Calculations on a hydrogen interstitial (H$_{i}$) in B1 calcium monotelluride with the study of a defect (r2SCAN, against HSE06's band edges) yield a mid-gap defect formation energy in the most favourable chemical-potential limit of 2.30 eV. Calculations on substitutional oxygen on the nitrogen site (O$_{N}$) in ZnIn$_{2}$SnN$_{4}$ (space group Pmn2$_{1}$, no. 31) with the study of a defect (r2SCAN+rVV10, against HSE06's band edges) yield a mid-gap defect formation energy in the most favourable chemical-potential limit of -0.58 eV. Calculations on a hydrogen interstitial (H$_{i}$) in TlScS$_{2}$ (space group P6$_{3}$/mmc, no. 194) with the study of a defect (r2SCAN, against HSE06's band edges) yield a mid-gap defect formation energy in the most favourable chemical-potential limit of 1.53 eV. With the study of a defect (r2SCAN+rVV10, against HSE06's band edges), we obtain for substitutional aluminum on the tin site (Al$_{Sn}$) in Zn$_{2}$Sn$_{2}$SbP$_{3}$ (space group C2, no. 5) a mid-gap defect formation energy in the most favourable chemical-potential limit of 0.14 eV. Calculations on interstitial H in HgZnSbI (space group Pmma) with the study of a defect (r2SCAN+rVV10, against HSE06's band edges) yield a mid-gap defect formation energy in the most favourable chemical-potential limit of 0.98 eV. Calculations on a hydrogen interstitial (H$_{i}$) in KMg$_{2}$BiTe (space group Pnma, no. 62) with the study of a defect (r2SCAN, against HSE06's band edges, with one trapped carrier's self-interaction removed) yield a mid-gap defect formation energy in the most favourable chemical-potential limit of 1.30 eV. Calculations on interstitial H in Cu2HgSiSe4 (space group I-42m) with the study of a defect (r2SCAN, against HSE06's band edges) yield a mid-gap defect formation energy in the most favourable chemical-potential limit of 1.48 eV. Calculations on substitutional nitrogen on the oxygen site (N$_{O}$) in 3R-silver aluminum oxide with the study of a defect (r2SCAN, against HSE06's band edges) yield a mid-gap defect formation energy in the most favourable chemical-potential limit of 5.00 eV.